- tetragonal Ti5Te4 (I4/m), Gd_Ti defect (12-fold site), 1-in-15 replacement: DFT (PBEsol) density of states within about 0.4 eV of the Fermi energy 0.852 states/eV per atom, DOS spin polarization near EF -2.28 %, total spin magnetic moment of the cell 7.654 μB, highest spin moment of any atom 7.058 μB
- tetragonal SnAu2BaSb(1 0 0) surface (I-4m2), film thickness 9.4 Å: DFT (r2SCAN) computed band gap 0.0 eV
- triclinic In3Au8La3 (P-1), neutral Au_La defect (17-fold site), 28-atom supercell: hybrid DFT (HSE06) density of states within about 0.4 eV of the Fermi energy 0.393 states/eV per atom
- tetragonal GaAg3Mg4 (P4/mmm), Cd_Ag defect (site 2 of 2), 1-in-12 replacement: SOGGA11 (remark: doubtful) density of states within about 0.4 eV of the Fermi energy 0.300 states/eV per atom
- rhombohedral BiMgO3(11-20) surface (R-3), film thickness 5.6 Å: HISS+SOC (remark: doubtful: it includes the strain energy of another functional's geometry) surface formation energy 0.4 J/m^2
- TaW3S3Se5 (P1), V substituting for W (next to 1 S and 5 Se), 1 in 6: DFT-LDA density of states within about 0.4 eV of the Fermi energy 0.437 states/eV per atom
- La2MnIr3Si4 (C222), As substituting for Si (site 3 of 3), 1 in 12: DFT (PBEsol) a-axis lattice constant 5.864 Å, lattice constant b 5.866 Å, c-axis lattice parameter 10.05 Å, average of the 5 shortest interatomic distances from the doping site 2.495 Å, per-atom volume change ΔV/V0 0.402 %
- LaAgSeTe (R-3m): DFT (r2SCAN) CBM effective mass 0.67 m0
- rhombohedral Cu3Ni2Ru2(11-20) surface (R3m), film thickness 6.4 Å: HISS (remark: doubtful: it includes the strain energy of another functional's geometry) surface formation energy 1.0 J/m^2
- tetragonal CuAuPtTi(1 0 0) surface (I-4m2), film thickness 5.8 Å: DFT (PBEsol) density of states within about 0.2 eV of the Fermi energy 1.026 states/eV per atom
- cubic Rh (Fm-3m), Mo_Rh defect, 1-in-27 replacement: DFT (PBEsol) density of states within about 0.4 eV of the Fermi energy 1.224 states/eV per atom
- WSTe, 2D slab: DFT (r2SCAN) IP 5.1 eV